[r2SCAN] amorphous In-Ga oxide (In:Ga = 1:5), O atom (bonded to 3 Ga; 3.31 Å from the defect) at an O vacancy (charge +2; the missing O was bonded to 3 Ga; nearest metals Ga at 2.2 Å, Ga at 2.6 Å, Ga at 2.9 Å, Ga at 3.1 Å and Ga at 3.1 Å) (remark: such values missed their lab check; a learned potential made the glass): ¹⁷O quadrupole coupling C_Q (eQV_zz/h) = 5.19 MHz, EFG asymmetry parameter η = 0.37
[HSE06 on r²SCAN geometries] amorphous InGaZnO4 (cooled at 3 K/ps), O atom (bonded to 1 In, 1 Ga and 1 Zn; 3.15 Å from the defect) at an O vacancy (charge 0; the missing O was bonded to 1 In, 1 Ga and 1 Zn; nearest metals Ga at 1.6 Å, Zn at 1.6 Å, In at 1.9 Å, Ga at 3.5 Å and Ga at 3.6 Å) (remark: such values missed their lab check; a learned potential made the glass): ¹⁷O quadrupole coupling C_Q (eQV_zz/h) = 3.89 MHz
[HSE06 on r²SCAN geometries] amorphous In-Zn oxide (In:Zn = 1:2), O atom (bonded to 2 In and 2 Zn; 3.85 Å from the defect) at interstitial H (charge -1; as H on metal; nearest metals Zn at 1.8 Å, In at 1.9 Å, In at 2.3 Å, Zn at 2.8 Å and Zn at 3.2 Å) (remark: such values missed their lab check; a learned potential made the glass; usually not the lowest form at this charge; includes a lasting rearrangement of the glass): ¹⁷O quadrupole coupling C_Q (eQV_zz/h) = -2.60 MHz
[LAK on r²SCAN geometries] a-In-Ga-O (cation ratio In:Ga = 2:1), O atom (bonded to 1 In and 2 Ga at 1.85 to 2.26 Å), quenched structure 3, no defects (remark: such values missed their lab check; a learned potential made the glass): ¹⁷O quadrupole coupling C_Q (eQV_zz/h) = 2.83 MHz
[r²SCAN with semicore states] a-In-Zn-O (cation ratio In:Zn = 2:1), O atom (bonded to 3 In at 2.03 to 2.20 Å), quenched structure 5, no defects (remark: such values missed their lab check; a learned potential made the glass): ¹⁷O quadrupole coupling C_Q (eQV_zz/h) = 3.65 MHz
[r²SCAN with semicore states] amorphous Ga-Zn oxide (Ga:Zn = 1:2), O atom (bonded to 1 Ga and 2 Zn at 1.81 to 1.93 Å) (the higher in coupling of 2 such), defect-free, quenched sample 7 (remark: such values missed their lab check; a learned potential made the glass): ¹⁷O quadrupole coupling C_Q (eQV_zz/h) = 4.91 MHz
[LAK on r²SCAN geometries] amorphous In-Ga-Zn oxide (In:Ga:Zn = 2:1:2), O atom (bonded to 3 In at 2.06 to 2.16 Å), defect-free, quenched sample 7 (remark: such values missed their lab check; a learned potential made the glass): ¹⁷O quadrupole coupling C_Q (eQV_zz/h) = 3.61 MHz
[HSE06 on r²SCAN geometries] amorphous indium gallium zinc oxide with an atomic ratio of In:Ga:Zn = 1:3:2, O atom (bonded to 1 In, 2 Ga and 1 Zn; 3.98 Å from the defect) at interstitial H (charge -1; as a hydroxyl; nearest metals Ga at 2.4 Å, Zn at 2.5 Å, In at 2.6 Å, Zn at 2.8 Å and Zn at 2.8 Å) (remark: such values missed their lab check; a learned potential made the glass; metals trap two of the electrons, and in HSE06 such forms are almost never as stable as charge +1): ¹⁷O quadrupole coupling C_Q (eQV_zz/h) = -1.21 MHz
[r2SCAN] amorphous Ga2O3, O atom (bonded to 3 Ga; 3.88 Å from the defect) at an O vacancy (charge +2; the missing O was bonded to 3 Ga; nearest metals Ga at 2.4 Å, Ga at 2.7 Å, Ga at 2.8 Å, Ga at 3.0 Å and Ga at 3.0 Å) (remark: such values missed their lab check; a learned potential made the glass): ¹⁷O quadrupole coupling C_Q (eQV_zz/h) = 4.49 MHz, EFG asymmetry parameter η = 0.13
[HSE06 on r²SCAN geometries] amorphous In-Zn oxide (In:Zn = 5:1), O atom (neighbours In at 2.08 Å (which has 6 O), In at 2.10 Å (5 O), In at 2.14 Å (6 O); 2.75 Å from the defect) at interstitial H (charge -1; as H on metal; nearest metals In at 1.9 Å, In at 2.0 Å, Zn at 2.7 Å, In at 3.2 Å and In at 3.4 Å) (remark: such values missed their lab check; a learned potential made the glass; usually not the lowest form at this charge): ¹⁷O quadrupole coupling C_Q (eQV_zz/h) = 4.19 MHz, EFG asymmetry parameter η = 0.23
[r2SCAN] amorphous indium gallium zinc oxide with an atomic ratio of In:Ga:Zn = 3:1:1, O atom (bonded to 3 In and 1 Zn; 3.12 Å from the defect) (the lower in coupling of 2 such) at an O vacancy holding one H (charge -1; as H on metal; the missing O was bonded to 2 In and 2 Zn; nearest metals Zn at 1.8 Å, Zn at 1.9 Å, In at 2.1 Å, In at 2.6 Å and Zn at 3.7 Å) (remark: such values missed their lab check; a learned potential made the glass; it may ionize in a larger cell; metals trap two of the electrons, and in HSE06 such forms are almost never as stable as charge +1): ¹⁷O quadrupole coupling C_Q (eQV_zz/h) = -0.95 MHz, EFG asymmetry parameter η = 0.74
[LAK on r²SCAN geometries] amorphous In-Ga-Zn oxide (In:Ga:Zn = 1:4:1), O atom (bonded to 1 In and 2 Ga; 1.85 Å from the defect) at an O vacancy (charge +2; the missing O was bonded to 3 Ga; nearest metals Ga at 2.3 Å, Ga at 2.3 Å, Ga at 2.9 Å, Zn at 3.0 Å and Ga at 3.0 Å) (remark: such values missed their lab check; a learned potential made the glass; includes a lasting rearrangement of the glass; the sign means little, as η is near 1): ¹⁷O quadrupole coupling C_Q (eQV_zz/h) = -4.33 MHz
[HSE06 on r²SCAN geometries] amorphous indium gallium zinc oxide with an atomic ratio of In:Ga:Zn = 1:1:2, O atom (bonded to 2 In, 1 Ga and 1 Zn; 2.99 Å from the defect) at an O vacancy holding one H (charge -1; as H on metal; the missing O was bonded to 1 In, 1 Ga and 2 Zn; nearest metals In at 2.0 Å, Zn at 2.0 Å, Zn at 2.1 Å, Ga at 2.2 Å and Zn at 3.4 Å) (remark: such values missed their lab check; a learned potential made the glass; metals trap two of the electrons, and in HSE06 such forms are almost never as stable as charge +1): ¹⁷O quadrupole coupling C_Q (eQV_zz/h) = -1.90 MHz
[LAK on r²SCAN geometries] a-Ga-Zn-O (cation ratio Ga:Zn = 5:1), O atom (bonded to 3 Ga at 1.85 to 1.95 Å), quenched structure 5, no defects (remark: such values missed their lab check; a learned potential made the glass): ¹⁷O quadrupole coupling C_Q (eQV_zz/h) = 6.31 MHz
[r2SCAN] a-Ga-Zn-O (cation ratio Ga:Zn = 1:1), O atom (bonded to 2 Ga and 2 Zn; 2.90 Å from the defect) at an O vacancy holding one H (charge -1; as H on metal; the missing O was bonded to 1 Ga and 2 Zn; nearest metals Zn at 1.5 Å, Zn at 2.1 Å, Ga at 2.7 Å, Ga at 2.9 Å and Ga at 3.4 Å) (remark: such values missed their lab check; a learned potential made the glass; metals trap two of the electrons): ¹⁷O quadrupole coupling C_Q (eQV_zz/h) = 3.43 MHz, EFG asymmetry parameter η = 0.23
[r²SCAN with semicore states] amorphous In-Ga oxide (In:Ga = 1:1), O atom (bonded to 3 In and 1 Ga at 1.88 to 2.36 Å) (the lower in coupling of 2 such), defect-free, quenched sample 7 (remark: such values missed their lab check; a learned potential made the glass): ¹⁷O quadrupole coupling C_Q (eQV_zz/h) = -2.30 MHz
[HSE06 on r²SCAN geometries] amorphous In-Ga-Zn oxide (In:Ga:Zn = 1:1:4), O atom (bonded to 2 In, 1 Ga and 1 Zn; 3.54 Å from the defect) at an O vacancy with one H 4.2 Å away (charge -1; as H on metal; the missing O was bonded to 1 In and 3 Zn; the metals nearest to the vacant site are Ga at 1.5 Å, In at 1.8 Å, Zn at 2.5 Å, Zn at 2.6 Å and Zn at 3.3 Å) (remark: such values missed their lab check; a learned potential made the glass; metals trap two of the electrons, and in HSE06 such forms are almost never as stable as charge +1): ¹⁷O quadrupole coupling C_Q (eQV_zz/h) = 2.86 MHz
[r2SCAN] amorphous indium gallium zinc oxide with an atomic ratio of In:Ga:Zn = 2:3:1, O atom (bonded to 2 In and 1 Ga; 2.18 Å from the defect) at interstitial H (charge +1; as a hydroxyl; nearest metals Ga at 2.4 Å, Ga at 2.5 Å, Ga at 2.9 Å, Ga at 2.9 Å and In at 3.4 Å) (remark: such values missed their lab check; a learned potential made the glass): ¹⁷O quadrupole coupling C_Q (eQV_zz/h) = 3.50 MHz, EFG asymmetry parameter η = 0.81
[HSE06 on r²SCAN geometries] amorphous indium gallium zinc oxide with an atomic ratio of In:Ga:Zn = 3:2:1, O atom (bonded to 2 Ga and 1 Zn; 3.67 Å from the defect) at interstitial H (charge +1; as a hydroxyl; nearest metals Ga at 2.4 Å, Zn at 2.5 Å, Ga at 2.8 Å, Zn at 2.9 Å and Ga at 3.1 Å) (remark: such values missed their lab check; a learned potential made the glass): ¹⁷O quadrupole coupling C_Q (eQV_zz/h) = 5.65 MHz
[HSE06 on r²SCAN geometries] amorphous In-Ga oxide (In:Ga = 1:2), O atom (bonded to 2 In and 1 Ga; to 3 In and 1 Ga without the defect; 2.24 Å from the defect) at an O vacancy (charge +2; the missing O was bonded to 2 In and 1 Ga; nearest metals Ga at 2.2 Å, In at 2.5 Å, Ga at 2.5 Å, In at 2.9 Å and In at 3.5 Å) (remark: such values missed their lab check; a learned potential made the glass): ¹⁷O quadrupole coupling C_Q (eQV_zz/h) = 4.89 MHz
[LAK on r²SCAN geometries] amorphous indium gallium zinc oxide with an atomic ratio of In:Ga:Zn = 2:1:3, O atom (bonded to 2 In and 2 Zn; 3.80 Å from the defect) at interstitial H (charge -1; as H on metal; nearest metals In at 1.8 Å, Zn at 2.4 Å, Zn at 2.5 Å, In at 2.8 Å and Zn at 3.0 Å) (remark: such values missed their lab check; a learned potential made the glass; usually not the lowest form at this charge): ¹⁷O quadrupole coupling C_Q (eQV_zz/h) = 1.31 MHz
[r2SCAN] amorphous In-Zn oxide (In:Zn = 1:1), O atom (bonded to 2 In and 2 Zn; 3.61 Å from the defect) at interstitial H (charge -1; as H on metal; nearest metals Zn at 1.6 Å, Zn at 1.7 Å, In at 3.3 Å, Zn at 3.5 Å and In at 3.6 Å) (remark: such values missed their lab check; a learned potential made the glass; usually not the lowest form at this charge): ¹⁷O quadrupole coupling C_Q (eQV_zz/h) = -3.01 MHz, EFG asymmetry parameter η = 0.59
[LAK on r²SCAN geometries] In₂O₃ in the amorphous phase, O atom (bonded to 3 In; 3.60 Å from the defect) at an O vacancy holding one H (charge +1; as H on metal; the missing O was bonded to 4 In; nearest metals In at 2.2 Å, In at 2.3 Å, In at 2.3 Å, In at 2.6 Å and In at 3.9 Å) (remark: such values missed their lab check; a learned potential made the glass): ¹⁷O quadrupole coupling C_Q (eQV_zz/h) = 4.51 MHz
[HSE06 on r²SCAN geometries] amorphous In-Ga-Zn oxide (In:Ga:Zn = 5:1:3), O atom (bonded to 2 In and 1 Ga; 3.36 Å from the defect) at an O vacancy (charge 0; the missing O was bonded to 3 In and 1 Zn; nearest metals Zn at 1.7 Å, In at 2.0 Å, In at 2.2 Å, In at 2.8 Å and Zn at 3.0 Å) (remark: such values missed their lab check; a learned potential made the glass; it may ionize in a larger cell): ¹⁷O quadrupole coupling C_Q (eQV_zz/h) = 6.23 MHz
[r2SCAN] amorphous indium gallium zinc oxide with an atomic ratio of In:Ga:Zn = 10:1:1, O atom (bonded to 2 In and 2 Zn; 3.00 Å from the defect) at interstitial H (charge -1; as a hydroxyl; nearest metals In at 2.7 Å, In at 2.8 Å, Zn at 2.9 Å, In at 3.2 Å and In at 3.3 Å) (remark: such values missed their lab check; a learned potential made the glass; it may ionize in a larger cell; metals trap two of the electrons, and in HSE06 such forms are almost never as stable as charge +1): ¹⁷O quadrupole coupling C_Q (eQV_zz/h) = 1.67 MHz, EFG asymmetry parameter η = 0.10
[HSE06 on r²SCAN geometries] a-In-Zn-O (cation ratio In:Zn = 1:3), O atom (bonded to 2 In and 2 Zn; 3.90 Å from the defect) at interstitial H (charge +1; as a hydroxyl; nearest metals Zn at 2.4 Å, Zn at 2.4 Å, Zn at 2.6 Å, Zn at 2.6 Å and In at 2.6 Å) (remark: such values missed their lab check; a learned potential made the glass): ¹⁷O quadrupole coupling C_Q (eQV_zz/h) = 0.42 MHz
[HSE06 on r²SCAN geometries] amorphous Ga-Zn oxide (Ga:Zn = 2:1), O atom (bonded to 3 Ga; 3.31 Å from the defect) at an O vacancy (charge +2; the missing O was bonded to 2 Ga and 1 Zn; nearest metals Ga at 2.1 Å, Zn at 2.1 Å, Ga at 2.5 Å, Zn at 2.8 Å and Ga at 3.1 Å) (remark: such values missed their lab check; a learned potential made the glass; includes a lasting rearrangement of the glass): ¹⁷O quadrupole coupling C_Q (eQV_zz/h) = 4.82 MHz
[r²SCAN with semicore states] amorphous indium gallium zinc oxide with an atomic ratio of In:Ga:Zn = 4:1:1, O atom (bonded to 1 In, 1 Ga and 1 Zn at 1.80 to 2.15 Å), quenched structure 6, no defects (remark: such values missed their lab check; a learned potential made the glass): ¹⁷O quadrupole coupling C_Q (eQV_zz/h) = 5.77 MHz
[r2SCAN] a-Ga-Zn-O (cation ratio Ga:Zn = 1:5), O atom (bonded to 1 Ga and 3 Zn; 3.21 Å from the defect) at an O vacancy holding one H (charge +1; as H on metal; the missing O was bonded to 1 Ga and 3 Zn; nearest metals Zn at 1.9 Å, Ga at 2.0 Å, Zn at 2.0 Å, Zn at 2.4 Å and Zn at 3.1 Å) (remark: such values missed their lab check; a learned potential made the glass; the sign means little, as η is near 1): ¹⁷O quadrupole coupling C_Q (eQV_zz/h) = -1.73 MHz, EFG asymmetry parameter η = 0.94
[r²SCAN with semicore states] a-In-Ga-O (cation ratio In:Ga = 3:1), O atom (bonded to 3 In at 2.02 to 2.14 Å), quenched structure 5, no defects (remark: such values missed their lab check; a learned potential made the glass): ¹⁷O quadrupole coupling C_Q (eQV_zz/h) = 4.70 MHz
[r2SCAN] amorphous In-Ga-Zn oxide (In:Ga:Zn = 5:1:6), O atom (bonded to 3 In and 1 Zn; 2.64 Å from the defect) at interstitial H (charge +1; as a hydroxyl; nearest metals Zn at 2.4 Å, Ga at 2.6 Å, Zn at 2.6 Å, Zn at 2.7 Å and In at 2.8 Å) (remark: such values missed their lab check; a learned potential made the glass): ¹⁷O quadrupole coupling C_Q (eQV_zz/h) = 4.06 MHz, EFG asymmetry parameter η = 0.55